Compound  System  Theory  Remark  Quadrupole interaction constant C_Q of the ⁷¹Ga nucleus [MHz]  EFG asymmetry parameter η
am-InGaZnO₄  Ga atom (with a share of the trapped electrons; neighbours O at 1.88, 1.90 and 1.92 Å; nearest metal Ga at 2.65 Å; 3.6 Å from the defect) at an O vacancy holding one H (charge -1; as H on metal; the missing O was bonded to 1 In and 2 Zn; nearest metals Zn at 1.9 Å, In at 2.2 Å, Zn at 2.4 Å, Ga at 3.0 Å and Zn at 3.5 Å)  LAK on r²SCAN geometries  such values missed their lab check; a learned potential made the glass; metals trap two of the electrons, and in HSE06 such forms are almost never as stable as charge +1; the sign means little, as η is near 1  -20.7  0.98